Formula	Case	Method	Remark	HOMO energy referenced to vacuum at the atom-bearing face [eV]	Energy of the lowest unoccupied state referenced to the atom-side vacuum level [eV]
single Sb atom on freestanding 1T-PtS₂ monolayer with two S vacancies at nearest sites on opposite faces	adatom at its adsorption site, supercell with 46 sheet atoms	r2SCAN+rVV10	-	-6.06	-5.71
single Y atom on freestanding 1H-WS₂ monolayer with two adjacent S vacancies in the top S layer	adsorbed state reached from the upper face, periodic substrate layer of 79 atoms	HSE06+rVV10 on r2SCAN+rVV10 geometries	-	-5.09	-4.04
W adatom on free-standing single-layer hexagonal BN with an SW defect	adsorbed state reached from the upper face, periodic substrate layer of 72 atoms	r2SCAN+rVV10	the atom heals the defect	-4.37	-2.84
single Pt atom on freestanding 1T-PtS₂ monolayer with two S vacancies at nearest sites on opposite faces	adatom at its adsorption site, supercell with 46 sheet atoms	r2SCAN+rVV10	-	-5.97	-4.96